First-principles data

Formula & Space group & Case & Theory & Remark & Mean electron effective mass [electron masses] \\
\hline
rhombohedral Ca$_{6}$MoWO$_{12}$ & R$\bar{3}$, #148 & +2% [11$\bar{2}$0] uniaxial strain & PBEsol & doubtful & 4.72 \\
tetragonal germanium tetrachloride & I$\bar{4}$2m, #121 & P = 6 GPa & r²SCAN+D3(BJ) & - & 0.89 \\
tetragonal Cu$_{2}$MoSe$_{4}$ & I$\bar{4}$2m, #121 & - & rev-vdW-DF2 & - & 1.17 \\
tetragonal cesium lead bromide & - & - & BEEF-vdW & - & 0.25 \\